DFT results

BiSbNb2O8 (I-4) | HSE06 | calculated electronic band gap: 3.22 eV
GeSi5C6 (Pmm2) | PBEsol (remark: without LO-TO splitting) | highest-frequency Γ mode without LO–TO splitting: 892 cm-1
Au3Ag2 (I4/mmm) | PET-OMAD-S (machine-learned potential) | cell volume per atom: 16.8 Å3/atom
CaMgZnAl (F-43m), at a pressure of 4.5 GPa | r²SCAN | cell volume per atom: 19.4 Å3/atom